Calculated properties

Within DFT-HSE06, an As dangling bond (backed by one As, one Ga and one In) with added H near the interface of Al2O3 on As-terminated In0.5Ga0.5As(001) (0.9 Å into the In0.5Ga0.5As from interface 1, the upper As-terminated (001) face of In0.5Ga0.5As against Al2O3) (remark: one site in one model; one charge is only metastable; a lower structure may be missing; the defect moves or rebonds away from this site; this method missed its lab check) is found to have a transition level above valence band of In0.5Ga0.5As (0/-1) of 1.19 eV.